Computed values

SevenNet-0 (machine-learned potential) predicts that AgNaSn2I6 [R3] has an incompressibility of 11 GPa.
r2SCAN+D3(BJ) gives Ca6Pd2SbAu3 [Immm] a mean density of states in a window of roughly ±0.4 eV centred on E_F of 0.406 states/eV per atom and a Ca₂PdAu–Ca₂SbAu mixing energy (Fm3̄m endmembers as reference) of 23.48 meV/atom.